DFT results

clean (0001) facet of Ru, reaction Hf(NMe2)4 → C8H23HfN4* + H* (by C-H scission; Hf(NMe2)4 = tetrakis(dimethylamido)hafnium) at a full inhibitor layer of p-toluidine (bound by toluidine → C7H8N* + ½ H2; 1.9 per nm²), 1.57 nm² supercell, gas pressure 10 Pa
functional: transition-state theory on optB88-vdW//r²SCAN+rVV10
remark: not checked against measurements; an unconfirmed saddle; assumes that the H is carried off; with estimated vibrations
log10 of the net rate per site in s⁻¹, ignoring competing reactions (150 °C): -12.4
log10 of the net rate per site in s⁻¹, ignoring competing reactions (250 °C): -11.3
log10 of the net rate per site in s⁻¹, ignoring competing reactions (350 °C): -10.6